When Pd5In2Sn [I4/mmm] is calculated with r²SCAN, the Pd 4d PDOS per atom integrated over occupied states is 9.4, the occupied Pd 4d band center relative to the Fermi level is -3.03 eV, the In 5s PDOS per atom integrated over occupied states is 1.0, the occupied In 5s band center relative to the Fermi level is -6.75 eV, the In 5p PDOS per atom integrated over occupied states is 2.1 and the occupied In 5p band center relative to the Fermi level is -3.96 eV.
We ran r²SCAN on In8Bi [I4/mmm] and found that its In 5s PDOS per atom integrated over occupied states is 1.3, its occupied In 5s band center relative to the Fermi level is -4.53 eV, its In 5p PDOS per atom integrated over occupied states is 1.7, its occupied In 5p band center relative to the Fermi level is -3.53 eV, its Bi 6s PDOS per atom integrated over occupied states is 1.8 and its occupied Bi 6s band center relative to the Fermi level is -10.68 eV.
When RbKAs2S4 [C2] is calculated with r²SCAN+rVV10, the As 4p PDOS per atom integrated over occupied states is 2.7, the S 3p PDOS per atom integrated over occupied states is 4.7 and the occupied S 3p band center relative to the valence band maximum is -2.06 eV.
We ran r²SCAN+rVV10 on C22H36N2O8S2 [P-1] and found that its C 2p PDOS per atom integrated over occupied states is 2.9, its occupied C 2p band center relative to the valence band maximum is -4.66 eV, its H 1s PDOS per atom integrated over occupied states is 0.6, its occupied H 1s band center relative to the valence band maximum is -5.32 eV, its O 2p PDOS per atom integrated over occupied states is 4.8 and its occupied O 2p band center relative to the valence band maximum is -3.26 eV.
We ran r²SCAN on Cs3GaO3 [C2/m] and found that its O 2p PDOS per atom integrated over occupied states is 5.2 and its occupied O 2p band center relative to the valence band maximum is -0.94 eV.
When LaTiPt2Cu [I-4m2] is calculated with r²SCAN, the La 5d PDOS per atom integrated over occupied states is 2.2, the occupied La 5d band center relative to the Fermi level is -2.86 eV, the La 4f PDOS per atom integrated over occupied states is 0.2, the occupied La 4f band center relative to the Fermi level is -2.44 eV, the Ti 3d PDOS per atom integrated over occupied states is 2.8 and the occupied Ti 3d band center relative to the Fermi level is -2.31 eV.
When Bi2MgO4 [C2/m] is calculated with r²SCAN, the Bi 6s PDOS per atom integrated over occupied states is 1.7, the occupied Bi 6s band center relative to the valence band maximum is -8.23 eV, the Bi 6p PDOS per atom integrated over occupied states is 1.5, the occupied Bi 6p band center relative to the valence band maximum is -3.30 eV, the O 2p PDOS per atom integrated over occupied states is 5.1 and the occupied O 2p band center relative to the valence band maximum is -2.27 eV.
We ran r²SCAN on Zr3Mn3Ge2Si [P-62m] and found that its Ge 4p PDOS per atom integrated over occupied states is 3.3, its occupied Ge 4p band center relative to the Fermi level is -2.96 eV, its Si 3p PDOS per atom integrated over occupied states is 3.3 and its occupied Si 3p band center relative to the Fermi level is -3.37 eV.
We ran r²SCAN on HfPdPtAl [F-43m] and found that its Al 3p PDOS per atom integrated over occupied states is 2.4 and its occupied Al 3p band center relative to the Fermi level is -3.81 eV.
When La4Si2O7S3 [I41/amd] is calculated with r²SCAN, the O 2p PDOS per atom integrated over occupied states is 5.0, the occupied O 2p band center relative to the valence band maximum is -4.06 eV, the S 3p PDOS per atom integrated over occupied states is 4.7 and the occupied S 3p band center relative to the valence band maximum is -1.28 eV.
We ran r²SCAN+rVV10 on Cs2OsO2Br4 [I4/mmm] and found that its Br 4p PDOS per atom integrated over occupied states is 5.4 and its occupied Br 4p band center relative to the valence band maximum is -1.86 eV.
We ran r²SCAN+rVV10 on C22H20B2F8N4 [P-1] and found that its C 2p PDOS per atom integrated over occupied states is 2.8, its occupied C 2p band center relative to the valence band maximum is -4.73 eV, its H 1s PDOS per atom integrated over occupied states is 0.7, its occupied H 1s band center relative to the valence band maximum is -5.60 eV, its B 2p PDOS per atom integrated over occupied states is 0.8 and its occupied B 2p band center relative to the valence band maximum is -6.01 eV.